First-principles data

We ran r2SCAN+D3(BJ) on Ge4SF6 (space group R3) (remark: without LO-TO splitting) and found that its ω_max(Γ) is 535 1/cm. When C3SiTaTi (space group P3m1, #156) is calculated with optB88-vdW, the density of states within about 0.2 eV of the Fermi energy is 0.374 states/eV per atom. We ran MACE-MPA-0 (machine-learned potential) on intermetallic Pd2CuSn4 (space group R-3m, #166) ((10-10) biaxial strain, ε = -1.6%) (remark: without LO-TO splitting) and found that its ω_max(Γ) is 202 1/cm. When ordered Ba0.5Sr0.5In0.25Ga0.75Al (space group I4mm, #107) (+4.5% shear, axes [110] and [001]) is calculated with rev-vdW-DF2, the density of states within about 0.4 eV of the Fermi energy is 0.366 states/eV per atom. When TiAgAl (space group P63/mmc) is calculated with MACE-MPA-0 (machine-learned potential), the single-crystal elastic constant C44 is 41.96 GPa, the ν (Hill average) is 0.278, the v_L (polycrystal) is 5.106 km/s, the polycrystalline shear wave velocity is 2.833 km/s and the Debye characteristic temperature from elastic data is 368.1 K. We ran LDA (VWN) on La2O2Te (space group P-3m1) and found that its electron band mass is 0.69 m_e. When Be2CdS2Se (space group Imm2, #44) (uniaxial strain ε = +1.6% along [100]) is calculated with GLLB-SC, the computed minimum vertical band gap is 3.295 eV. When intermetallic ZrInZn2 (space group I-4m2, #119) is calculated with DFT-PBEsol, the heat of formation is -0.10 eV atom⁻¹. When cesium potassium bromide (CsK2Br3) (space group Immm, #71) is calculated with revM06, the computed E_gap is 6.72 eV. We ran r2SCAN+D3(BJ) on AlBrFI (space group R3m, #160) and found that its lowest Γ-point phonon frequency excluding acoustic modes (imaginary reported as negative) is -192.9 1/cm. We ran DFT (r2SCAN) on Ag2BaSe4Si (space group I222, #23) (remark: without LO-TO splitting) and found that its ω_max(Γ) is 411 1/cm. We ran DFT (r2SCAN) on zinc scandium gallium oxide (Zn2ScGa3O8) (space group R-3m, #166) and found that its density ρ is 5.682 g/cm³, its avg. NN distance r_NN is 1.989 angstrom, its unit cell dimension a is 5.933 angstrom, its c is 14.75 angstrom and its Sc-site bond length averaged over the 6 nearest neighbours is 2.083 angstrom.